Computed values

| crystal | system | functional | remark | final-state energy relative to the isolated neutral passivated site and gas-phase H2 [eV] |
|---|---|---|---|---|
| a Si dangling bond (backed by one Ge, one O and one Si) near the interface of SiO2 on Si0.5Ge0.5(001) strained to Si | 0.7 Å into the Si0.5Ge0.5 from interface 2, total charge 0, reaction: Si-H + H′2 → Si-H′ + HH′ | HSE06 | one path at one site in one model; the products have a lower arrangement; this method missed its lab check | 0.83 |